Simulation summary

Fr2PtH2 in I4/mmm, Rh substituting for Pt, 1 in 5 by r2SCAN+rVV10 => net spin magnetic moment per cell 1 μ_B, largest atomic spin magnetic moment 0.319 μ_B
Ni3Fe7(100) slab in C2/m, monoclinic, 18.8 Å thick film by HSE => net magnetic moment μ 2.3 μB/atom
Ni5Pt(110) slab in P4/mmm, tetragonal, 5.5 Å thick film by optPBE-vdW => workfunction 5.3 eV
Al2Au3NiZr2 in P3m1, trigonal, Ti incorporated on the Zr sublattice (next to 6 Al, 7 Au and 1 Ni), with 25% titanium by r2SCAN+rVV10 => DOS near EF (about ±0.4 eV) 0.492 states/eV per atom
InPdU in P31m, trigonal, neutral In antisite on the Pd site (next to 6 In and 3 U), cell size N_atoms = 27 by HSE => DOS near EF (about ±0.4 eV) 0.408 states/eV per atom, spin polarization near the Fermi level 10.84 %, net spin magnetic moment per cell 22.48 μ_B, largest atomic spin magnetic moment 2.204 μ_B
Zn2Ni2Ge(10-10) slab in P-3m1, trigonal, 13.6 Å thick film by r²SCAN => DOS near EF (about ±0.2 eV) 0.441 states/eV per atom
GaAlTeS in P3m1 by rev-vdW-DF2 => theoretical band gap 0.8 eV
Zn4CdS3Te2(010) slab in Imm2, orthorhombic, 6.1 Å thick film by r2SCAN+D3(BJ) (remark: doubtful: it includes the strain energy of another functional's geometry) => surface formation energy 0.5 J/m2
Sc2Se3(001) slab in Fddd, orthorhombic, 5.7 Å thick film by HSE => average nearest-neighbor distance ⟨dNN⟩ 2.601 Å, film thickness measured between the outermost atomic centers 3.839 Å, shortest interatomic contact 2.559 Å
Ga2ZnTi5(100) slab in I4/mmm, tetragonal, 4.0 Å thick film by r²SCAN => surface formation energy 1.7 J/m2
GaRbPH in P3m1, trigonal, Cs incorporated on the Rb sublattice, 1 of 9 replaced by DD-RSH-CAM => theoretical largest gap near EF 2.910 eV, theoretical gap between the highest occupied and lowest unoccupied levels 2.910 eV
BiIn2Pt9 in P4/mmm, tetragonal, neutral missing Pt atom (site 2 of 4), cell size N_atoms = 24 by GGA-PBEsol => DOS near EF (about ±0.4 eV) 0.476 states/eV per atom
Co2Hf3Si3 in Cmcm, orthorhombic by SOGGA => enthalpy of formation -1.0 eV per atom
SrCaGe in P4/nmm, Y substituting for Ca, 1 in 8 by GGA-PBEsol (remark: doubtful: the moment doesn't fit the electron count, so bands are partly filled on this k-mesh) => net spin magnetic moment per cell 0.778 μ_B, largest atomic spin magnetic moment 0.069 μ_B
η-carbide-type Ni2Ti4O, Sn incorporated on the Ti sublattice (16-fold site), 1 of 16 replaced by GGA-PBEsol => a-axis length 11.26 Å, ⟨dNN⟩ (dopant site, 2-fold coordination) 2.477 Å, change in cell volume per atom 1.867 %
CrRbF6 in R-3, rhombohedral by HSE => net magnetic moment μ 0.1 μB/atom
KInF3 in R-3 by r²SCAN => atomic volume 18 Å³/atom
FeTa4P in P4/mcc, tetragonal, neutral P antisite on the Fe site, cell size N_atoms = 24 by r²SCAN => DOS near EF (about ±0.4 eV) 0.667 states/eV per atom
CaAu2Al in P63/mmc, Hf substituting for Ca, 1 in 8 by PET-OMAD-S (machine-learned potential) => ΔE_sub 0.4 eV
Ga3Ba2Si in Fmmm, orthorhombic, In incorporated on the Si sublattice, 1 of 4 replaced by r²SCAN => ΔE_sub 0.3 eV
CaSrNI in P-6m2, hexagonal, Br incorporated on the I sublattice (next to 6 Ca), 1 of 8 replaced by GGA-PBEsol => ΔE_sub -0.6 eV
NiSe(110) slab in P42/mnm, tetragonal, 9.1 Å thick film by HSE (remark: doubtful: it includes the strain energy of another functional's geometry) => surface formation energy 1.1 J/m2
CdCN2(11-20) slab in R-3m, rhombohedral, 12.3 Å thick film by HSE => EA 2.2 eV
InAg2Au(100) slab in I-4m2, tetragonal, 4.2 Å thick film by MS1 => theoretical band gap 0.0 eV